Q: What does r2SCAN+rVV10 give for the (100) surface of BaOsO5 (space group P4) (remark: perhaps lowered by a distortion)?
A: The γ_surf is 0.2 J/m^2.

Task: estimate the DFT-PBE result for tetragonal Zr2Ir(101) surface (space group #140).
Answer: γ_surf 1.8 J/m^2

Task: estimate the DFT-PBE result for tetragonal Hf2Pd(101) surface (space group #139).
Answer: γ_surf 2.0 J/m^2

Task: estimate the r2SCAN+rVV10 result for orthorhombic PtGeP(010) surface (space group #61).
Answer: γ_surf 1.6 J/m^2

Q: What does DFT (r2SCAN) give for C40 CrSi2(11-20) surface (treated as non-magnetic) (remark: may be polar)?
A: The γ_surf is 2.3 J/m^2.

Q: What does r2SCAN+rVV10 give for hexagonal BaGe2(111) surface (space group #191)?
A: The γ_surf is 0.6 J/m^2.

Task: estimate the r2SCAN+rVV10 result for the (311) surface of CaPdBi (space group F-43m).
Answer: γ_surf 1.0 J/m^2

Task: estimate the DFT (r2SCAN) result for monoclinic ZnBe2O3(010) surface (space group #9).
Answer: γ_surf 1.3 J/m^2

Q: What does DFT-PBE give for hexagonal RbNi3Sn5(0001) surface (space group #191) (treated as non-magnetic)?
A: The γ_surf is 0.2 J/m^2.

Q: What does DFT-PBE give for orthorhombic CrB(130) surface (treated as non-magnetic)?
A: The γ_surf is 3.2 J/m^2.

Q: What does DFT-PBE give for orthorhombic LiIr3(011) surface (space group #44)?
A: The γ_surf is 2.1 J/m^2.

Task: estimate the r2SCAN+rVV10 result for monoclinic CrTiO5(110) surface (space group #9) (treated as non-magnetic).
Answer: γ_surf 0.5 J/m^2